Computed values

formula & symmetry & case & method & remark & result \\
\hline
Ga-Zn-O in the amorphous phase (Ga:Zn at. ratio 2:1) & - & Ga atom (bonded to 4 O; 3.21 Å from the defect) at an O vacancy with one H 3.0 Å away (charge -1; as H on metal; the missing O was bonded to 2 Ga and 2 Zn; the metals nearest to the vacant site are Ga at 1.1 Å, Ga at 1.7 Å, Zn at 2.5 Å, Ga at 3.2 Å and Zn at 3.4 Å) & HSE06 on r2SCAN geometries & such values missed their lab check; a learned potential made the glass; metals trap two of the electrons; includes a lasting rearrangement of the glass & quadrupole coupling C_Q of ⁷¹Ga 15.0 MHz \\
the reaction SiH3CH3* → SiH2CH3* + H* on Co/Si-terminated CoSi(100) precovered with 2.6 acac per nm² & - & 1.56 nm² cell, acac: acetylacetonate & harmonic transition-state theory on optB88-vdW//rev-vdW-DF2 & the same calculation in rev-vdW-DF2 missed its lab check on clean surfaces' barriers; any barrier to entering the layer is left out & log10 of the reaction probability per collision from the gas (300 °C, if the layer doesn't block it) -3.3 \\
In-Zn-O in the amorphous phase (In:Zn at. ratio 1:1) & - & H atom (neighbours Zn at 1.70 Å (which has 4 O), Zn at 1.83 Å (4 O); nearest O at 2.60 and 2.76 Å) at interstitial H (charge -1; as H on metal; nearest metals Zn at 1.7 Å, Zn at 1.8 Å, Zn at 2.8 Å, Zn at 3.1 Å and In at 3.5 Å) & LAK on r2SCAN geometries & such values missed their lab check, which had only other elements; a learned potential made the glass; usually not the lowest form at this charge & quadrupole coupling C_Q of ²H 0.036 MHz; field-gradient asymmetry η 0.88 \\
Ga$_{2}$O$_{3}$ in the amorphous phase & - & O atom (bonded to 3 Ga; 3.08 Å from the defect) at an O vacancy (charge +2; the missing O was bonded to 3 Ga; nearest metals Ga at 1.9 Å, Ga at 1.9 Å, Ga at 2.0 Å, Ga at 3.1 Å and Ga at 3.2 Å) & r2SCAN meta-GGA & such values missed their lab check; a learned potential made the glass & quadrupole coupling C_Q of ¹⁷O 4.56 MHz; field-gradient asymmetry η 0.53 \\
OH-terminated α-cristobalite SiO$_{2}$(101) with 4.9 single Si-OH groups per nm² & - & band of the C-C stretch of CH bonded to two C and Ru (mixed with the bend of CH bonded to two C and Ru; the higher in wavenumber of 2 such; 2 modes per cell) at the reacting site after the step O-H* + RuCp2 → O-Ru(C5H5)* + CpH, 1.6 nm² supercell & DFT (PBEsol) & the product may have lower forms & mean length of the stretching bonds 1.440 Å \\
dissociation of adsorbed N$_{2}$H$_{4}$ into NH$_{2}$NH* and H* on Rh(211) bearing 1.7 hexafluoroacetylacetonate per nm² & - & 1.78 nm² cell, hfac: hexafluoroacetylacetonate & RPBE//rev-vdW-DF2 & not checked against measurements; the layer rearranges into a higher form than its reference, and a lower one may exist; the layer has a lower arrangement that the search missed; the search may have missed a lower arrangement of the layer & reaction energy (each species adsorbed separately) 0.16 eV \\
gallium(III) arsenide & F$\bar{4}$3m & Ga-site Mn at the Ga core of the 90° Lomer dislocation, Burgers vector 1/2⟨110⟩, line along ⟨110⟩, glide plane (001), core structure: 5/7 ring, one defect per 16.0 Å of line & r2SCAN meta-GGA & the crystal between the cell's cores is strongly sheared & distance from Mn to its nearest atom (in the bulk, charge -1) 2.49 Å; Löwdin charge of Mn (in the bulk, charge -1) 1.06 e; Hirshfeld moment of Mn (in the bulk, charge -1) 4.35 μB \\
Co substituting for Ru at the Σ7 (321)[-111] symmetric tilt grain boundary in CsCl-type RuAl & - & most stable site, one solute atom per 1.00 nm² & r2SCAN meta-GGA & - & shortest Co-Al distance from the solute 2.45 Å; shortest Co-Ru distance from the solute 2.57 Å; Bader charge of the Co solute -1.27 e; Hirshfeld magnetic moment of the Co solute 1.31 μB; Voronoi volume of the Co solute 12.5 Å³ \\
pristine Ag(111) & - & ordered monolayer of the carboxylic acid C8H8O2 (R-COOH → RCOO* + ½ H2, R = benzyl), molecular coverage 3.47 nm⁻², 1 per periodic cell & rev-vdW-DF2 & not checked against measurements & reaction energy per molecule (from the uncoated surface and the gas, negative if favourable) -0.71 eV; reaction energy per area (from the uncoated surface and the gas, negative if favourable) -2.5 eV/nm²; work function of the uncoated surface 4.81 eV \\
SiO$_{2}$ on Si$_{0.5}$Ge$_{0.5}$(001) biaxially strained to the Si lattice constant & - & O vacancy (charge 0; 2.2 Å into the amorphous SiO2 from the interface; nearest its centre are Si at 1.3 Å, Si at 1.4 Å and O at 2.3 Å) in a stack & PBEsol on HSE06 geometries & atoms' shifts narrowly missed their lab check; one small model of the interface; the alloy is an ordered stand-in & initial-state O 1s binding-energy shift caused by the defect (one atom 4.0 Å from the defect's centre) 0.02 eV; initial-state Si 2p binding-energy shift caused by the defect (one atom 4.0 Å from the defect's centre) 0.06 eV \\
monoclinic ZrO2 & P21/c & C on O's site next to F on O's site, charge 0, spin 1/2, on the O site with 4 Zr at a mean 2.21 Å and the O site with 3 Zr at a mean 2.09 Å, about C1 symmetry, nucleus: Zr with 5 O at 2.09 to 2.17 Å, 1 F at 2.22 Å and 1 C at 2.24 Å, 2.24 Å from the atom with the most spin & HSE06 hybrid DFT & this charge is never the stable one; the isotropic part is numerically unsure by about 3 MHz; the isotropic part lacks core polarization & principal ⁹¹Zr hyperfine value (smallest in size) -42.8 MHz; principal ⁹¹Zr hyperfine value (middle in size) -45.1 MHz; principal ⁹¹Zr hyperfine value (largest in size) -82.0 MHz \\
Ni2Al3 & P-3m1 & Sn migration by the vacancy mechanism, starting from Sn on Ni's site and a vacancy of Ni, whose lowest pair has Sn moved to Al's site & r2SCAN meta-GGA & this method missed its lab check; an upper bound & activation energy of diffusion at a fixed vacancy concentration 1.51 eV \\
gaseous Ru(OAc) & - & name: (acetato)ruthenium & binary-encounter-Bethe (BEB) theory on G0W0 levels//ωB97X-D3(BJ) & not checked against measurements & total electron-impact ionization cross section at 50 eV 14.7 Å²; total electron-impact ionization cross section at 70 eV 15.7 Å²; total electron-impact ionization cross section at 100 eV 15.5 Å²; total electron-impact ionization cross section at 200 eV 12.7 Å²; total electron-impact ionization cross section at 500 eV 7.71 Å²; total electron-impact ionization cross section at 1000 eV 4.73 Å² \\
wet-etch step in which H$_{3}$PO$_{4}$ and H$_{3}$O⁺ in water jointly break the Si-O bond of the SiO$_{2}$ cluster model Si(OSiH$_{3}$)$_{3}$-OH & - & microsolvated by 3 additional H2O, c(preassociated etchant) = 1 mol/L, associative path & LC-ωPBE-D3(BJ)/SMD//B3LYP-D4 & this method missed its lab check & Gibbs energy barrier at 25 °C (largest rise from the reactants or any minimum reached first) 62.4 kJ/mol; log10 of the Eyring rate per bond in s⁻¹ (25 °C, 1 mol/L of preassociated etchant) 1.9 \\
the reaction H2* → 2 H* on Si-terminated MnP-type RhSi(011) (axes b < a < c) precovered with 15.2 H per nm² & - & 1.58 nm² cell & rev-vdW-DF2 & - & H-H distance in the transition state (breaking bond) 1.38 Å; magnitude of the transition state's imaginary frequency (rigid slab) 751 cm-1; net Bader charge on the adsorbate in the transition state -0.04 e; zero-point correction to the forward barrier 0.01 eV \\
1T-hafnium disulphide & P$\bar{3}$m1 & Li substituting for Hf & DD-RSH-CAM & a further charge may be stable & lowest stable charge -3 e \\
hafnium zirconate & Pc & S substituting for O, polar orthorhombic phase, Hf and Zr in alternate (001) planes, charge -1, spin 1/2, on the O site with 1 Hf and 2 Zr at a mean 2.11 Å, about C1 symmetry, nucleus: O with 2 Zr at 2.01 to 2.28 Å and 1 Hf at 2.07 Å, 2.28 Å from the atom with the most spin & DD-PBE0 on HSE06 geometries & - & isotropic ¹⁷O hyperfine coupling a -4.91 MHz; axial ¹⁷O hyperfine coupling b (A∥ = a + 2b) -2.17 MHz; quadrupole coupling eQVzz/h of ¹⁷O 2.18 MHz; net spin on the atom (in its Voronoi cell) 0.048 electrons \\
amorphous In-Ga-Zn oxide (In:Ga:Zn = 1:3:6) & - & Zn atom (bonded to 4 O; 2.11 Å from the defect) at an O vacancy (charge +2; the missing O was bonded to 4 Zn; nearest metals Zn at 2.1 Å, Zn at 2.6 Å, Zn at 2.8 Å, Zn at 2.9 Å and Ga at 3.5 Å) & r2SCAN meta-GGA & such values missed their lab check; a learned potential made the glass & quadrupole coupling C_Q of ⁶⁷Zn 29.9 MHz; field-gradient asymmetry η 0.83 \\
In-Ga-O in the amorphous phase (In:Ga at. ratio 2:1) & - & In atom (bonded to 4 O and 1 H; to 5 O without the defect; 1.94 Å from the defect) at interstitial H (charge -1; as H on metal; nearest metals In at 1.9 Å, In at 1.9 Å, Ga at 2.3 Å, In at 3.2 Å and Ga at 3.3 Å) & LAK on r2SCAN geometries & such values missed their lab check, which had only other elements; a learned potential made the glass; usually not the lowest form at this charge & quadrupole coupling C_Q of ¹¹⁵In 283 MHz \\
non-crystalline In–Ga–Zn oxide with [In]:[Ga]:[Zn] = 3:2:1 & - & In atom (bonded to 5 O and 2 H; to 6 O without the defect; 1.96 Å from the defect) at an O vacancy holding two H (charge 0; as two H on metals; the missing O was bonded to 2 In and 1 Ga; nearest metals Ga at 2.0 Å, In at 2.0 Å, In at 2.2 Å, Ga at 3.2 Å and Ga at 3.4 Å) & r2SCAN meta-GGA & not checked against measurements; a learned potential made the glass; with the core hole its sign may differ & initial-state In 1s binding-energy shift (relative to its element's mean in the defect-free film) 0.14 eV; initial-state In 1s binding-energy shift (relative to the same atom without the defect) 0.41 eV \\
an N vacancy with added F near the interface of Al2O3 on GaN(0001) & - & 4.1 Å into the GaN from interface 1, the Ga face, (0001), of GaN against Al2O3 & r2SCAN meta-GGA & one site in one model; shallow levels aren't counted & stable charge with the Fermi level at the VBM of GaN 2 e; stable charge with the Fermi level at the CBM of GaN 0.00 e \\
tantalum monocarbide & Fm$\bar{3}$m & Ga substituting for Ta, chemical potentials bounded by the elemental phases or spontaneous vacancy formation, competing compounds not considered & PBEsol on r2SCAN geometries & not checked against measurements & solution energy (Ta-rich, Ga from bulk Ga) 2.97 eV; solution energy (C-rich, Ga from bulk Ga) 2.54 eV \\
gallium(III) nitride & - & N self-interstitial adjacent to the N self-interstitial, charge 0, C1 symmetry, local vibrational mode: the 2nd highest of 7 found about its light atoms, mainly a stretch of N-N & PBEsol at r2SCAN's lattice & - & harmonic wavenumber 1198 cm-1 \\
Ga-Zn-O in the amorphous phase (Ga:Zn at. ratio 1:5) & - & Zn atom (bonded to 4 O and 1 H; to 4 O without the defect; 1.78 Å from the defect) at interstitial H (charge -1; as H on metal; nearest metals Zn at 1.8 Å, Zn at 1.8 Å, Zn at 2.6 Å, Zn at 2.8 Å and Zn at 2.8 Å) & r2SCAN meta-GGA & such values missed their lab check; a learned potential made the glass; usually not the lowest form at this charge & quadrupole coupling C_Q of ⁶⁷Zn 17.8 MHz; field-gradient asymmetry η 0.16 \\
Fd-3m diamond doped to a level of 2.8×10²¹/cm³ by replacing 1.56% of its C with Si & - & periodically doped with neutral impurities, r2SCAN cell parameters from before doping, excluding SOC & LAK on r2SCAN geometries & not checked against measurements & shift of the valence band edge on doping (aligned at the host's cores) 0.136 eV; spectral weight kept by the valence band edge 94 %; share of the valence band edge on Si 3.4 %; shift of the conduction band edge on doping (aligned at the host's cores) -0.046 eV; spectral weight kept by the conduction band edge 97 %; share of the conduction band edge on Si 4.1 % \\
gaseous TeCl(NiPr2) & - & name: chloro(diisopropylamido)tellurium & G0W0@ωB97X-D3(BJ)//ωB97X-D3(BJ) & not checked against measurements & binding energy of occupied level 20 (counted from the highest, with levels of like energy grouped) 23.6 eV; binding energy of occupied level 21 (counted from the highest, with levels of like energy grouped) 24.5 eV; binding energy of occupied level 22 (counted from the highest, with levels of like energy grouped) 25.0 eV; binding energy of occupied level 23 (counted from the highest, with levels of like energy grouped) 28.1 eV \\
near-interface interstitial O atom in the Al$_{2}$SiO$_{5}$-on-GaN(0001) stack & - & 0.0 Å into the amorphous Al2SiO5 from interface 2, the N face, (000-1), of GaN against Al2SiO5, bonded to 1 Al + 3 Ga at charge +2, bonded to 1 Ga + 2 Si at charge -2 & HISS & one site in one model; the same calculation in HSE06 missed its lab check & effective correlation energy U (charge -1) -0.69 eV \\
In-Zn-O in the amorphous phase (In:Zn at. ratio 2:1) & - & O atom (bonded to 2 In and 2 Zn; 3.15 Å from the defect) at interstitial H (charge -1; as H on metal; nearest metals In at 1.8 Å, In at 1.9 Å, Zn at 2.6 Å, In at 3.2 Å and Zn at 3.5 Å) & LAK on r2SCAN geometries & such values missed their lab check; a learned potential made the glass; usually not the lowest form at this charge; the sign means little, as η is near 1 & quadrupole coupling C_Q of ¹⁷O -1.37 MHz \\
aluminium nitride & - & Y substituting for Al adjacent to an interstitial H atom, defect charge -1, Cs point symmetry & HSE06 at r2SCAN's lattice & - & mean distance from H to 2 Al neighbours (for the defect's H) 1.779 Å \\
non-crystalline In–Ga–Zn oxide with [In]:[Ga]:[Zn] = 3:1:2 & - & In atom (bonded to 5 O; to 6 O without the defect; 2.42 Å from the defect) at an O vacancy (charge +2; the missing O was bonded to 2 In and 1 Zn; nearest metals Zn at 2.2 Å, In at 2.3 Å, In at 2.4 Å, Zn at 2.7 Å and In at 3.0 Å) & HSE06 on r2SCAN geometries & such values missed their lab check, which had only other elements; a learned potential made the glass; includes a lasting rearrangement of the glass & quadrupole coupling C_Q of ¹¹⁵In 253 MHz \\
In-Ga-O in the amorphous phase (In:Ga at. ratio 3:1) & - & O atom (neighbours Ga at 1.89 Å (which has 4 O), Ga at 1.97 Å (4 O), In at 2.23 Å (6 O), In at 2.43 Å (5 O); 3.97 Å from the defect) at an O vacancy (charge +2; the missing O was bonded to 2 In and 2 Ga; nearest metals Ga at 2.0 Å, Ga at 2.1 Å, In at 2.6 Å, In at 2.7 Å and In at 3.6 Å) & LAK ΔSCF on r2SCAN geometries & not checked against measurements; a learned potential made the glass; without the cell's charged background, about 0.2 eV higher per unit of positive charge & core-level O 1s binding-energy shift (relative to its element's mean in the defect-free film) 1.08 eV \\
AlInP$_{2}$ & P$\bar{4}$m2 & Br substituting for P, μ$_{i}$ = μ$_{i}$(pure element) for every species & r2SCAN with HSE06 band edges & not checked against measurements & formation energy with Fermi level in mid gap 1.14 eV; most stable charge with Fermi level in mid gap 2 e \\